Computed values

When a free-standing rutile (P42/mnm) TiO2(110) slab with 6 cation layers (2x1 cell, bare film, Sm-doped at 2 Ti sites with 1 O vacancy, cell area 38 Å², dopants in the 2nd cation layer) is calculated with LDA on r2SCAN+rVV10 geometries (remark: not checked against measurements), the solution energy (taking up bixbyite Sm2O3 and giving off rutile TiO2) is 0.435 eV per Sm and the change in the vacuum level difference across the slab relative to the undoped slab (surface closer to the dopants minus surface farther away) is 0.30 eV.